Simulation summary

gaseous ScCl2, name: scandium dichloride; ωB97X-D3(BJ); central atom–ligand distance d(Sc–Cl) 2.355 angstrom; Cl-Sc-Cl bond angle 179 degrees
gaseous ScCl3(NMe3); PBE0-D3(BJ); interatomic distance between the central scandium atom and the chlorine atom of the ligand 2.306 angstrom; interatomic distance between the central scandium atom and the nitrogen atom of the ligand 2.241 angstrom; partial charge on the central Sc from IAO population analysis 1.24 e; QTAIM charge on the central Sc 2.00 e
initial complex of ScCl<sub>3</sub> with SiH<sub>2</sub>Cl<sub>2</sub> on the gas-phase ligand-exchange pathway to ScHCl<sub>2</sub> + SiHCl<sub>3</sub>, singlet; ωB97X-D3(BJ); interatomic distance R(Sc-Cl) for the bond cleaved during the reaction 2.30 angstrom; Sc-Cl Mayer bond order (bond broken by the reaction) 0.97; interatomic distance R(Si-H) for the bond cleaved during the reaction 1.47 angstrom; Si-H Mayer bond order (bond broken by the reaction) 0.94; r(Sc–H) for the bond made in the reaction 3.30 angstrom; Mayer bond order of the Sc–H bond formed in the reaction 0.00
protolytic cleavage of a ligand from ScCl<sub>3</sub> by (CH<sub>3</sub>)<sub>3</sub>CNH<sub>2</sub> yielding Sc((CH<sub>3</sub>)<sub>3</sub>CNH)Cl<sub>2</sub> and HCl in the gas phase; ωB97X-D3(BJ); d(Sc-Cl) for the reacting bond of reactant 1 2.27 angstrom; first-reactant Mayer bond order for the Sc–Cl bond that undergoes reaction 1.09; q(Sc) (Hirshfeld, reactant 1) 0.70 e; R_H–N (reacting bond in reactant 2) 1.02 angstrom; MBO of the reacting H–N bond in reactant 2 0.99
the reactant complex of the gas-phase protolysis ScCl3 + CH3OH → Sc(CH3O)Cl2 + HCl, singlet; ωB97X-D3(BJ); interatomic distance R(Sc-Cl) for the bond cleaved during the reaction 2.30 angstrom; Sc-Cl Mayer bond order (bond broken by the reaction) 1.02; interatomic distance R(H-O) for the bond cleaved during the reaction 0.97 angstrom; H-O Mayer bond order (bond broken by the reaction) 0.94; r(Sc–O) for the bond made in the reaction 2.14 angstrom; Mayer bond order of the Sc–O bond formed in the reaction 0.34
vapor-phase conversion of ScCl<sub>3</sub> and AlI<sub>3</sub> into ScCl<sub>2</sub>I and AlClI<sub>2</sub> by exchange of ligands; ωB97X-D3(BJ); d(Sc-Cl) for the reacting bond of reactant 1 2.27 angstrom; first-reactant Mayer bond order for the Sc–Cl bond that undergoes reaction 1.09; q(Sc) (Hirshfeld, reactant 1) 0.70 e; R_Al–I (reacting bond in reactant 2) 2.43 angstrom; MBO of the reacting Al–I bond in reactant 2 1.29; Al Hirshfeld charge (reactant 2) 0.35 e
gaseous ScCl2(OMe); PBE0-D3(BJ); interatomic distance between the central scandium atom and the chlorine atom of the ligand 2.302 angstrom; interatomic distance between the central scandium atom and the oxygen atom of the ligand 1.817 angstrom; partial charge on the central Sc from IAO population analysis 1.36 e; QTAIM charge on the central Sc 2.04 e
gas-phase complex formed between ScCl<sub>3</sub> and (CH<sub>3</sub>)<sub>3</sub>CNH<sub>2</sub> before protolysis releases HCl and leaves Sc((CH<sub>3</sub>)<sub>3</sub>CNH)Cl<sub>2</sub>, singlet; ωB97X-D3(BJ); interatomic distance R(Sc-Cl) for the bond cleaved during the reaction 2.30 angstrom; Sc-Cl Mayer bond order (bond broken by the reaction) 1.03; interatomic distance R(H-N) for the bond cleaved during the reaction 1.02 angstrom; H-N Mayer bond order (bond broken by the reaction) 0.95; r(Sc–N) for the bond made in the reaction 2.24 angstrom; Mayer bond order of the Sc–N bond formed in the reaction 0.43
gaseous ScCl3(C2H4); PBE0-D3(BJ); interatomic distance between the central scandium atom and the chlorine atom of the ligand 2.285 angstrom; interatomic distance between the central scandium atom and the carbon atom of the ligand 2.684 angstrom; partial charge on the central Sc from IAO population analysis 1.25 e; QTAIM charge on the central Sc 1.98 e
the product complex of the gas-phase ligand exchange ScCl3 + AlI3 → ScCl2I + AlClI2, singlet; ωB97X-D3(BJ); interatomic distance R(Sc-Cl) for the bond cleaved during the reaction 2.45 angstrom; Sc-Cl Mayer bond order (bond broken by the reaction) 0.63; interatomic distance R(Al-I) for the bond cleaved during the reaction 4.88 angstrom; Al-I Mayer bond order (bond broken by the reaction) 0.00; r(Sc–I) for the bond made in the reaction 2.60 angstrom; Mayer bond order of the Sc–I bond formed in the reaction 1.21
saddle point for the gas-phase ScCl<sub>3</sub> + SiH<sub>2</sub>Cl<sub>2</sub> → ScHCl<sub>2</sub> + SiHCl<sub>3</sub> ligand-exchange reaction, singlet path, step 1 of 2; ωB97X-D3(BJ); interatomic distance R(Sc-Cl) for the bond cleaved during the reaction 2.47 angstrom; Sc-Cl Mayer bond order (bond broken by the reaction) 0.57; interatomic distance R(Si-H) for the bond cleaved during the reaction 1.55 angstrom; Si-H Mayer bond order (bond broken by the reaction) 0.69; r(Sc–H) for the bond made in the reaction 2.05 angstrom; Mayer bond order of the Sc–H bond formed in the reaction 0.22
an intermediate of the gas-phase insertion ScCl3 + SiF2 → Sc(SiClF2)Cl2, singlet, with both the old and the new bonds; ωB97X-D3(BJ); interatomic distance R(Sc-Cl) for the bond cleaved during the reaction 2.46 angstrom; Sc-Cl Mayer bond order (bond broken by the reaction) 0.59; r(Sc–Si) for the bond made in the reaction 2.93 angstrom; Mayer bond order of the Sc–Si bond formed in the reaction 0.05; r(Si–Cl) for the bond made in the reaction 2.38 angstrom; Mayer bond order of the Si–Cl bond formed in the reaction 0.64